DFT results

compound	space group	theory	result
Rb6HgO2	P-31m	r²SCAN+rVV10	volume 41 Å³/atom
Sr2H2IBr	P4mm	r²SCAN+rVV10	mean Bader charge (Sr) 1.53 e; mean Bader charge (H) -0.74 e; mean Bader charge (I) -0.77 e; mean Bader charge (Br) -0.81 e
C2H6NI2	P-1, #2	r²SCAN+rVV10	bulk modulus 14 GPa
PbAc2S4	I-42d	r²SCAN+rVV10	quadrupole coupling size (S) 5.51 MHz; highest NQR line (S) 3.01 MHz
Fe2HfSb (iron hafnium antimonide)	Fm-3m, #225	r2SCAN meta-GGA	interband ε2 (3 eV) 21; interband ε2 (5 eV) 12
BiMgTaO5	P21/c	r2SCAN meta-GGA	field gradient Vzz (Bi) -61.1 ×10²¹ V/m²; field gradient's asymmetry (Bi) 0.46; quadrupole coupling size (Bi) 623 MHz; highest NQR line (Bi) 102 MHz; field gradient Vzz (Mg) -0.91 ×10²¹ V/m²; field gradient's asymmetry (Mg) 0.87
Sc2Ti2Sn2O (scandium titanium tin oxide)	I4/mmm, #139	r2SCAN meta-GGA	electrons per atom (filled shells, Sn 5p) 3.3; band centre from the Fermi level (filled shells, Sn 5p) -2.63 eV; electrons per atom (filled shells, O 2p) 4.9; band centre from the Fermi level (filled shells, O 2p) -7.19 eV
PdInSn	F-43m	r2SCAN meta-GGA	elastic constant (C11) 125 GPa; elastic constant (C12) 71.0 GPa; elastic constant (C44) 31.6 GPa